Calculated properties

At the PBEsol level, Mg6Pd5Sn (Immm) shows an elastic Debye temperature θD of 297.9 K.